Simulation summary

compound, space group, system, method, remark, result
trigonal Co2SnSi2, P-3m1, -, LDA, -, density of states N(E) averaged over approximately E_F ± 0.2 eV 0.406 states/eV per atom
tetragonal Nb4Au, I4/m, -, PBEsol, -, density of states N(E) averaged over approximately E_F ± 0.2 eV 0.975 states/eV per atom; Voigt–Reuss–Hill shear modulus 59.29 GPa; Young's modulus (Voigt–Reuss–Hill average) 160.9 GPa; c11 266.7 GPa; c12 133.3 GPa; c13 158.9 GPa
tetragonal PtCu, P4/nmm, on the lattice of PtAu, WC, -, density of states N(E) averaged over approximately E_F ± 0.2 eV 0.936 states/eV per atom; Fermi velocity averaged over the Fermi surface 3.772 10⁵ m/s
NbSnS2Se2, P-3m1, -, HSE06+D3(BJ), -, density of states N(E) averaged over approximately E_F ± 0.2 eV 0.289 states/eV per atom; Voigt–Reuss–Hill shear modulus 34.65 GPa; Young's modulus (Voigt–Reuss–Hill average) 84.58 GPa; c11 154.6 GPa; c12 40.18 GPa; c13 18.19 GPa
tetragonal HfTi2InB, P4/mmm, -, PBEsol, -, density of states N(E) averaged over approximately E_F ± 0.2 eV 0.676 states/eV per atom; Voigt–Reuss–Hill shear modulus 95.87 GPa; Young's modulus (Voigt–Reuss–Hill average) 232.1 GPa; c11 295.4 GPa; c12 58.85 GPa; c13 43.06 GPa
trigonal ordered Sn0.25Si0.25Ge0.5, P3m1, at 6 GPa, r2SCAN, -, density of states N(E) averaged over approximately E_F ± 0.2 eV 0.066 states/eV per atom
rhombohedral WAl5, R32, +3.6% uniaxial strain along [1-100], PBEsol, -, "density of states N(E) averaged over approximately E_F ± 0.2 eV 0.250 states/eV per atom; ΔE vs. the undeformed cell 10.25 meV atom⁻¹; σ (uniaxial, tension positive) 5.608 GPa"
orthorhombic Ta3MoW4, Cmmm, -, HSE06, -, density of states N(E) averaged over approximately E_F ± 0.2 eV 0.430 states/eV per atom
hexagonal Mn3Pb, P6_3/mmc, -, PBEsol, doubtful, density of states N(E) averaged over approximately E_F ± 0.2 eV 1.390 states/eV per atom; spin polarisation near the Fermi level 41.23 %
orthorhombic ZrV2C, Cmcm, -, HSE06, -, density of states N(E) averaged over approximately E_F ± 0.2 eV 0.511 states/eV per atom
cubic Rh3Ir, Pm-3m, -3% uniaxial strain along [001], HSE06, -, "density of states N(E) averaged over approximately E_F ± 0.2 eV 0.879 states/eV per atom; Fermi velocity averaged over the Fermi surface 6.521 10⁵ m/s; ΔE vs. the undeformed cell 15.46 meV atom⁻¹; σ (uniaxial, tension positive) -11.90 GPa"
tetragonal MoRh2Zn, I4/mmm, -, LDA, -, density of states N(E) averaged over approximately E_F ± 0.2 eV 0.718 states/eV per atom; Fermi velocity averaged over the Fermi surface 3.162 10⁵ m/s
AuZn2Al6, P-62m, -, HISS, -, density of states N(E) averaged over approximately E_F ± 0.2 eV 0.214 states/eV per atom
monoclinic ordered CaHf0.5Zr0.5Sb0.5P1.5, Pm, -0.5% biaxial strain in the (001) plane, r2SCAN, -, density of states N(E) averaged over approximately E_F ± 0.2 eV 0.142 states/eV per atom; ΔE vs. the undeformed cell 0.500 meV atom⁻¹; mean biaxial stress (tension positive) -0.711 GPa
monoclinic Y4VP2Se, P2/m, -, BEEF-vdW, -, density of states N(E) averaged over approximately E_F ± 0.2 eV 0.481 states/eV per atom; spin polarisation near the Fermi level 22.42 %; largest single-site spin moment (m_max) 2.955 μB
Ti2GeN, P63/mmc, -, LDA, -, density of states N(E) averaged over approximately E_F ± 0.2 eV 0.543 states/eV per atom